Calculations on Y₆C₃OS₂ (C2/m) with r2SCAN meta-GGA yield an electrons per atom (filled shells, Y 4d) of 1.7, a band centre from the Fermi level (filled shells, Y 4d) of -2.40 eV, an electrons per atom (filled shells, C 2p) of 3.4, a band centre from the Fermi level (filled shells, C 2p) of -1.04 eV, an electrons per atom (filled shells, O 2p) of 5.0 and a band centre from the Fermi level (filled shells, O 2p) of -3.69 eV. Calculations on Al₁₄Co₃Y₂ (P6₃/mmc) with r2SCAN meta-GGA yield an electrons per atom (filled shells, Y 4d) of 2.3, a band centre from the Fermi level (filled shells, Y 4d) of -2.79 eV, an electrons per atom (filled shells, Co 3d) of 8.1, a band centre from the Fermi level (filled shells, Co 3d) of -2.18 eV, an electrons per atom (filled shells, Al 3p) of 2.2 and a band centre from the Fermi level (filled shells, Al 3p) of -4.39 eV. Calculations on RhY₃K₃O₈ (R3̄m) with r2SCAN meta-GGA yield an electrons per atom (filled shells, O 2p) of 5.0 and a band centre from the valence band top (filled shells, O 2p) of -2.61 eV. Calculations on Cu₂Ca₃Sr (C2/m) with r2SCAN meta-GGA yield an electrons per atom (filled shells, Cu 3d) of 9.9 and a band centre from the Fermi level (filled shells, Cu 3d) of -3.06 eV. Calculations on C₂₄H₂₈Cl₄N₄O₄Pt (P1̄) with r2SCAN+rVV10 yield an electrons per atom (filled shells, C 2p) of 2.8, a band centre from the valence band top (filled shells, C 2p) of -4.37 eV, an electrons per atom (filled shells, O 2p) of 4.3, a band centre from the valence band top (filled shells, O 2p) of -4.12 eV, an electrons per atom (filled shells, Cl 3p) of 5.4 and a band centre from the valence band top (filled shells, Cl 3p) of -1.52 eV. Calculations on In₂Mg₃Ca₂ (C2/m) with r2SCAN meta-GGA yield an electrons per atom (filled shells, In 5s) of 1.6, a band centre from the Fermi level (filled shells, In 5s) of -5.58 eV, an electrons per atom (filled shells, In 5p) of 3.5 and a band centre from the Fermi level (filled shells, In 5p) of -1.89 eV. Calculations on Cu₆Mg₅Sc (Cmmm) with r2SCAN meta-GGA yield an electrons per atom (filled shells, Sc 3d) of 2.2, a band centre from the Fermi level (filled shells, Sc 3d) of -1.99 eV, an electrons per atom (filled shells, Cu 3d) of 9.8 and a band centre from the Fermi level (filled shells, Cu 3d) of -3.21 eV. With r2SCAN meta-GGA, we obtain for La2Pt5Zn3 (Ibam) an electrons per atom (filled shells, Zn 3d) of 10 and a band centre from the Fermi level (filled shells, Zn 3d) of -7.33 eV. With r2SCAN meta-GGA, we obtain for Cu₃Ca₂As₄ (Ibam) an electrons per atom (filled shells, Cu 3d) of 9.7, a band centre from the Fermi level (filled shells, Cu 3d) of -3.47 eV, an electrons per atom (filled shells, As 4s) of 1.7, a band centre from the Fermi level (filled shells, As 4s) of -11.51 eV, an electrons per atom (filled shells, As 4p) of 4.1 and a band centre from the Fermi level (filled shells, As 4p) of -3.65 eV. With r2SCAN+rVV10, we obtain for C14H26CdN2O14S2 (P-1) an electrons per atom (filled shells, C 2p) of 2.9, a band centre from the valence band top (filled shells, C 2p) of -4.69 eV, an electrons per atom (filled shells, O 2p) of 5.0, a band centre from the valence band top (filled shells, O 2p) of -3.96 eV, an electrons per atom (filled shells, S 3p) of 1.5 and a band centre from the valence band top (filled shells, S 3p) of -7.05 eV. With r2SCAN meta-GGA, we obtain for Ga₃Nb₂Ti₄C₃ (C2/c) an electrons per atom (filled shells, Ga 4p) of 2.2, a band centre from the Fermi level (filled shells, Ga 4p) of -2.67 eV, an electrons per atom (filled shells, C 2p) of 3.3 and a band centre from the Fermi level (filled shells, C 2p) of -3.92 eV. With r2SCAN meta-GGA, we obtain for Gd₃Si₂S₈Br (C2/c) an electrons per atom (filled shells, Gd 5d) of 1.7, an electrons per atom (filled shells, Gd 4f) of 7.1, a band centre from the valence band top (filled shells, Gd 4f) of -4.60 eV, an electrons per atom (filled shells, Si 3p) of 2.2, an electrons per atom (filled shells, S 3p) of 4.7 and a band centre from the valence band top (filled shells, S 3p) of -2.23 eV. Calculations on Zn₅Pd₄La₂ (Fmmm) with r2SCAN meta-GGA yield an electrons per atom (filled shells, La 5d) of 2.4, a band centre from the Fermi level (filled shells, La 5d) of -2.30 eV, an electrons per atom (filled shells, La 4f) of 0.2, a band centre from the Fermi level (filled shells, La 4f) of -2.28 eV, an electrons per atom (filled shells, Pd 4d) of 9.4 and a band centre from the Fermi level (filled shells, Pd 4d) of -3.18 eV. Calculations on Al₄Ca₂Sr (Immm) with r2SCAN meta-GGA yield an electrons per atom (filled shells, Al 3p) of 2.7 and a band centre from the Fermi level (filled shells, Al 3p) of -1.82 eV. With r2SCAN meta-GGA, we obtain for TlBS3 (P21/c) an electrons per atom (filled shells, Tl 6s) of 1.9, a band centre from the valence band top (filled shells, Tl 6s) of -4.55 eV, an electrons per atom (filled shells, Tl 6p) of 0.8, an electrons per atom (filled shells, B 2p) of 2.3, an electrons per atom (filled shells, S 3p) of 4.3 and a band centre from the valence band top (filled shells, S 3p) of -3.38 eV. Calculations on YCeBa₂O₅ (Cmc2₁) with r2SCAN+U yield an electrons per atom (filled shells, Y 4d) of 1.2, a band centre from the valence band top (filled shells, Y 4d) of -4.21 eV, an electrons per atom (filled shells, O 2p) of 5.0 and a band centre from the valence band top (filled shells, O 2p) of -3.77 eV. With r2SCAN+rVV10, we obtain for BiY₃Se (Pnma) an electrons per atom (filled shells, Y 4d) of 2.2, a band centre from the Fermi level (filled shells, Y 4d) of -2.13 eV, an electrons per atom (filled shells, Bi 6s) of 1.6, a band centre from the Fermi level (filled shells, Bi 6s) of -11.34 eV, an electrons per atom (filled shells, Bi 6p) of 3.8 and a band centre from the Fermi level (filled shells, Bi 6p) of -2.97 eV. With r2SCAN meta-GGA, we obtain for Al₂MgCa₄ (R3̄m) an electrons per atom (filled shells, Al 3p) of 3.7 and a band centre from the Fermi level (filled shells, Al 3p) of -0.91 eV. Calculations on CuMnY₂C (P4/mmm) with r2SCAN meta-GGA yield an electrons per atom (filled shells, Y 4d) of 2.1, a band centre from the Fermi level (filled shells, Y 4d) of -2.08 eV, an electrons per atom (filled shells, Mn 3d) of 5.5, a band centre from the Fermi level (filled shells, Mn 3d) of -2.81 eV, an electrons per atom (filled shells, Cu 3d) of 9.7 and a band centre from the Fermi level (filled shells, Cu 3d) of -2.78 eV. Calculations on La2MgRuO6 (R-3) with r2SCAN meta-GGA yield an electrons per atom (filled shells, La 5d) of 1.2, a band centre from the valence band top (filled shells, La 5d) of -4.40 eV, an electrons per atom (filled shells, La 4f) of 0.2, a band centre from the valence band top (filled shells, La 4f) of -3.46 eV, an electrons per atom (filled shells, Ru 4d) of 5.8 and a band centre from the valence band top (filled shells, Ru 4d) of -4.01 eV. With r2SCAN+U, we obtain for BiFeO3 (R-3) an electrons per atom (filled shells, O 2p) of 5.1 and a band centre from the valence band top (filled shells, O 2p) of -2.69 eV. Calculations on UFe8Al4 (I4/mmm) with r2SCAN meta-GGA yield an electrons per atom (filled shells, Al 3p) of 2.4 and a band centre from the Fermi level (filled shells, Al 3p) of -3.65 eV. With r2SCAN meta-GGA, we obtain for Ga₃SnB₄O₁₂ (R32) an electrons per atom (filled shells, Ga 4s) of 0.5, a band centre from the valence band top (filled shells, Ga 4s) of -8.67 eV, an electrons per atom (filled shells, Ga 4p) of 0.8, a band centre from the valence band top (filled shells, Ga 4p) of -6.51 eV, an electrons per atom (filled shells, Sn 5s) of 1.4 and a band centre from the valence band top (filled shells, Sn 5s) of -5.47 eV. Calculations on V₂Ca₄O₉ (P3̄c1) with r2SCAN meta-GGA yield an electrons per atom (filled shells, V 3d) of 2.8, a band centre from the valence band top (filled shells, V 3d) of -3.62 eV, an electrons per atom (filled shells, O 2p) of 5.1 and a band centre from the valence band top (filled shells, O 2p) of -2.28 eV.